Computed values

## amorphous In2O3
HSE06 results
remark: a learned potential made the glass
share of the lowest empty state on In: 47 %
share of the lowest empty state on O: 53 %

## amorphous InGaZnO4 of low density (5.53 g/cm³)
HSE06 results
remark: a learned potential made the glass
share of the lowest empty state on In: 23 %
share of the lowest empty state on Ga: 12 %
share of the lowest empty state on Zn: 14 %
share of the lowest empty state on O: 51 %

## amorphous In-Al-Zn oxide (In:Al:Zn = 3:1:2)
HSE06 results
remark: a learned potential made the glass; not checked against measurements
share of the lowest empty state on In: 32 %
share of the lowest empty state on Al: 3 %
share of the lowest empty state on Zn: 14 %
share of the lowest empty state on O: 51 %

## amorphous In-Si-Zn-O (In:Si:Zn = 3:1:2)
HSE06 results
remark: a learned potential made the glass; not checked against measurements
share of the lowest empty state on In: 33 %
share of the lowest empty state on Si: 2 %
share of the lowest empty state on Zn: 13 %
share of the lowest empty state on O: 52 %

## amorphous In-Ga-Zn-O (In:Ga:Zn = 1:2:1)
HSE06 results
remark: a learned potential made the glass
share of the lowest empty state on In: 18 %
share of the lowest empty state on Ga: 19 %
share of the lowest empty state on Zn: 11 %
share of the lowest empty state on O: 52 %

## amorphous In-Ga-Sn oxide (In:Ga:Sn = 4:1:1)
HSE06 results
remark: a learned potential made the glass; not checked against measurements
share of the lowest empty state on In: 35 %
share of the lowest empty state on Ga: 5 %
share of the lowest empty state on Sn: 7 %
share of the lowest empty state on O: 53 %

## amorphous In-Zn-O (In:Zn = 1:2)
HSE06 results
remark: a learned potential made the glass
share of the lowest empty state on In: 22 %
share of the lowest empty state on Zn: 31 %
share of the lowest empty state on O: 47 %

## amorphous In-Sn-Zn-O (In:Sn:Zn = 3:1:2)
HSE06 results
remark: a learned potential made the glass; not checked against measurements
share of the lowest empty state on In: 28 %
share of the lowest empty state on Sn: 8 %
share of the lowest empty state on Zn: 12 %
share of the lowest empty state on O: 51 %